Relaxed structures from a DFT study of the gas-phase protolysis Ru(acac)2(CO)2 + HI → Ru(acac)I(CO)2 + Hacac; Hacac: acetylacetone (enol), acac: acetylacetonate

They can include metastable forms and fragments. Learned potentials proposed many of the starting structures.

A free molecule (7 C, 7 H, 1 I, 4 O and 1 Ru atoms, singlet), relaxed in ωB97X-D3(BJ):
20
pbc="F F F"
Ru -0.401 1.461 1.21
C 2.792 -0.89 -0.528
H 2.828 -1.764 -1.19
H 3.28 -0.035 -1.021
H 3.353 -1.1 0.395
C 1.382 -0.493 -0.17
O 1.295 0.466 0.668
C 0.298 -1.174 -0.744
H 0.521 -1.967 -1.457
C -1.05 -0.951 -0.423
C -2.121 -1.815 -1.036
H -2.741 -2.245 -0.235
H -2.776 -1.178 -1.65
H -1.708 -2.62 -1.657
O -1.481 -0.055 0.378
C -1.99 2.297 1.763
O -2.965 2.802 2.07
C 0.639 2.789 2.039
O 1.285 3.597 2.517
I -0.44 2.875 -0.93

The products' complex (12 C, 15 H, 1 I, 6 O and 1 Ru atoms, singlet), relaxed in ωB97X-D3(BJ):
35
pbc="F F F"
Ru 1.195 -0.836 -1.495
C 2.525 2.32 -0.314
H 2.783 3.335 0.015
H 2.613 2.255 -1.411
H 3.226 1.598 0.129
C 1.122 1.949 0.056
O 0.7 0.781 -0.168
C 0.247 2.91 0.651
H 0.624 3.905 0.881
C -1.083 2.629 0.884
C -2.045 3.623 1.452
H -2.853 3.798 0.724
H -1.553 4.574 1.688
H -2.505 3.207 2.361
O -1.628 1.46 0.612
C 0.747 -3.275 2.082
H -0.12 -3.691 2.611
H 1.42 -4.093 1.783
H 1.312 -2.618 2.76
C 0.353 -2.491 0.851
O 1.331 -1.966 0.234
C -1.006 -2.408 0.499
H -1.715 -2.932 1.14
C -1.537 -1.693 -0.591
C -3.033 -1.662 -0.796
H -3.383 -0.629 -0.638
H -3.259 -1.929 -1.838
H -3.567 -2.334 -0.112
O -0.874 -1.018 -1.438
C 3.046 -0.602 -1.576
O 4.179 -0.473 -1.639
C 1.331 -2.261 -2.668
O 1.392 -3.135 -3.399
I 0.931 0.816 -3.547
H -0.917 0.886 0.218
